Computed values

Q: What does r²SCAN give for an O vacancy with added 2 H near the interface of SiO2 on the polar faces of 4H-SiC (3.1 Å into a-SiO2 from interface 1 (a-SiO2 on Si-face (0001) 4H-SiC)) (remark: one site in one model; its depth differs with its charge; not checked against measurements)?
A: The binding energy (positive if bound) relative to 2 separate atoms of interstitial H 4.1 Å into the amorphous SiO2 (Fermi level at mid-gap of 4H-SiC) is 3.94 eV and the binding energy (positive if bound) relative to 2 separate atoms of interstitial H 4.1 Å into the amorphous SiO2 (Fermi level at the CBM of 4H-SiC) is 3.69 eV.